Calculated properties

1. low-density non-crystalline InGaZnO$_{4}$ (mass density 4.75 g/cm³), O atom (bonded to 2 Ga and 1 Zn; 3.59 Å from the defect) at an O vacancy holding one H (charge +1; as H on metal; the missing O was bonded to 1 In, 1 Ga and 1 Zn; nearest metals Zn at 1.8 Å, Ga at 2.2 Å, In at 2.2 Å, Ga at 3.2 Å and Zn at 3.7 Å): r2SCAN (remark: such values missed their lab check; a learned potential made the glass) ¹⁷O quadrupolar coupling constant C_Q 4.11 MHz, EFG tensor asymmetry 0.26